First-principles data

With DFT-PBEsol, we obtain for a single Zn adatom on hydroxylated monoclinic HfO2(-111), with 2.3 terminal OH and 2.3 bridging OH per nm² (unreacted with the surface) (remark: the same calculation in r2SCAN+rVV10 missed its lab check) an adsorption energy relative to the isolated gas-phase atom (positive = exothermic) of 0.32 eV.